Crystal & Symmetry & System & Functional & Result \\
\hline
ordered Ge1.5Si1.5C & Pmm2 & B_Ge center (site 5 of 6), 16.7% B doping & GGA-PBEsol & a 3.370 Å; lattice constant b 3.394 Å; c-axis lattice parameter 20.22 Å; average of the 4 shortest interatomic distances from the doping site 2.013 Å; relative variation of the volume per atom -6.849 % \\
Ag2Sb2Te3Se & I4/mmm & - & SevenNet-l3i5 (machine-learned potential) & arithmetic mean of the Voigt and Reuss shear moduli 17.24 GPa; Young's modulus (Voigt–Reuss–Hill average) 46.83 GPa; Γ-point frequency of the computational cell's topmost phonon branch 113.9 cm-1; Voigt-Reuss-Hill Poisson ratio ν_VRH 0.359; longitudinal wave velocity of the polycrystalline aggregate 3.360 km/s; transverse wave speed c_T in a polycrystalline solid 1.578 km/s \\